Calculated properties

Q: What does MACE-MPA-0 (machine-learned potential) give for In2GaSb3 (space group I-4m2)?
A: The cell volume per atom is 33.9 Å3/atom.

Q: What does PBE+D3 give for Ag2GaAlSe4 (space group I-4) (remark: doubtful: it includes the strain energy of another functional's geometry)?
A: The formation energy is -0.56 eV atom⁻¹.

Task: estimate the HSEsol result for an ultrathin sheet of ZrS2 (two monolayers stacked with a 180° twist, sulfur above sulfur).
Answer: theoretical VBM–CBM gap 1.68 eV

Q: What does r²SCAN+D3(BJ) give for an ultrathin sheet of Bi2Te3 (2L, θ = 0°, Te aligned over a deeper Te atom)?
A: The ionization energy is 5.08 eV.

Q: What does GGA-PBEsol give for trigonal ScBN2 (space group P3m1)?
A: The harmonic mean of the directional hole effective masses is 0.974 m0.

Q: What does SevenNet-0+D3(BJ) (machine-learned potential) give for rhombohedral In2Ga2SbAs3 (space group R3m)?
A: The formation energy is -0.16 eV atom⁻¹.

Q: What does PET-OMAD-S (machine-learned potential) give for orthorhombic Au2Pd2In3Sn (space group Pmm2)?
A: The bulk modulus B_0 is 96 GPa.

Task: estimate the PET-MAD-S 1.6 (machine-learned potential) result for orthorhombic Hf2WMoSi4 (space group Pmm2).
Answer: bulk modulus B_0 163 GPa

Task: estimate the r²SCAN result for trigonal CoIr (space group P-3m1) (2/2 superlattice).
Answer: theoretical VBM–CBM gap 0.00 eV

Task: estimate the MACE-MPA-0 (machine-learned potential) result for orthorhombic HfSnGeSiO8 (space group Cmm2) (1/1 superlattice).
Answer: cell volume per atom 10.6 Å3/atom

Q: What does PBE+D3(BJ) give for a sheet of VS2 (two layers, turned 180°, S over V)?
A: The work function φ is 5.96 eV.

Task: estimate the r²SCAN result for Hf2Zr2CN3 (space group Cm) (4 + 4 superlattice).
Answer: cell volume per atom 12.0 Å3/atom

Q: What does PET-MAD-S 1.6 (machine-learned potential) give for LuSbN2F2 (space group P-4m2)?
A: The formation energy is -1.73 eV atom⁻¹.

Task: estimate the SevenNet-0 (machine-learned potential) result for monoclinic GaAlO3 (space group Cm).
Answer: cell volume per atom 10.3 Å3/atom

Task: estimate the RPBE result for hexagonal Lu2O3.
Answer: theoretical VBM–CBM gap 4.28 eV
Experimentally, Lu2O3 (cubic, Ia-3) has a band gap of 5.8 eV.

Task: estimate the PBE+D3(BJ) result for trigonal Mo2S2TeSe (space group P3m1) (1/1 superlattice) (remark: doubtful).
Answer: low-frequency dielectric constant 16.1

Q: What does GGA-PBEsol give for an ultrathin sheet of IrO2 (2L, θ = 0°, O aligned over a deeper O atom)?
A: The density of states within about 0.2 eV of the Fermi energy is 0.857 states/eV per atom.

Q: What does optB88-vdW give for tetragonal Zr2Ta2C2PN (space group P4/mmm) (1/1 superlattice)?
A: The density of states within about 0.4 eV of the Fermi energy is 0.350 states/eV per atom.

Q: What does rev-vdW-DF2 give for monoclinic TaNbW2S4Se4 (space group Pm) (2/2 superlattice)?
A: The density of states within about 0.4 eV of the Fermi energy is 0.440 states/eV per atom.

Task: estimate the PET-OMAD-S (machine-learned potential) result for HgZnSiSe2S2 (space group C2) (1 + 1 superlattice).
Answer: bulk modulus B_0 40 GPa

Q: What does LDA give for monoclinic ordered KBr0.5I0.5 (space group C2/m)?
A: The cell volume per atom is 35.6 Å3/atom.

Q: What does PET-OMat-S (machine-learned potential) give for orthorhombic MgZnCd2Te4 (space group Pmm2) (1/1 superlattice)?
A: The cell volume per atom is 34.1 Å3/atom.

Task: estimate the rev-vdW-DF2 result for an ultrathin sheet of Bi2S3.
Answer: ionization energy 6.61 eV

Task: estimate the PET-OMat-S (machine-learned potential) result for monoclinic Co2Sb2PS (space group Pm).
Answer: formation energy -0.31 eV atom⁻¹